Calculated properties

Task: estimate the r2SCAN+U result for the trirutile Cr₂WO₆ (0 0 1) surface (on: cation).
Answer: adsorption energy of CO on a metal or metalloid ion -0.79 eV, adsorption energy of H2O on a metal or metalloid ion -1.45 eV and adsorption energy of CO on a metal or metalloid ion less that of H2O 0.66 eV

Q: What does DFT-r2SCAN give for the Li₃Al₂VO₆ (1 3 1) surface [C2/m]?
A: The adsorption energy of CO on a metal or metalloid ion is -0.94 eV.

Task: estimate the r2SCAN+U result for the (1 1 0) facet of cobalt dititanate (CoTi₂O₅) [Cmcm] (on: cation).
Answer: adsorption energy of CO on a metal or metalloid ion -0.63 eV, adsorption energy of H2O on a metal or metalloid ion -0.93 eV and adsorption energy of CO on a metal or metalloid ion less that of H2O 0.31 eV

Task: estimate the DFT-r2SCAN result for the (10-1) surface of Ca2HoTaO6 [P21/c].
Answer: adsorption energy of CO on a metal or metalloid ion -0.38 eV

Task: estimate the r2SCAN+U result for the Ba₃Fe₁₀SnO₂₀ (1 0 0) surface [C2/m].
Answer: adsorption energy of CO on a metal or metalloid ion -0.29 eV

Q: What does DFT-r2SCAN give for the Ba₅Ga₆O₁₄ (1 1 1) surface [Cmc2₁]?
A: The adsorption energy of CO on a metal or metalloid ion is -0.28 eV.

Task: estimate the r2SCAN+U result for the ScV₂O₆ (0 1 0) surface [Cm].
Answer: adsorption energy of CO on a metal or metalloid ion -0.45 eV

Task: estimate the r2SCAN+U result for the Mg₃NiO₄ (1 1 0) surface [Pm3̄m] (on: cation).
Answer: adsorption energy of CO on a metal or metalloid ion -0.62 eV

Task: estimate the r2SCAN+U result for the (100) surface of NdFeO3 [Pnma].
Answer: adsorption energy of CO on a metal or metalloid ion -0.41 eV

Task: estimate the r2SCAN+U result for the bixbyite-type ferric oxide (1 1 1) surface.
Answer: adsorption energy of CO on a metal or metalloid ion -0.33 eV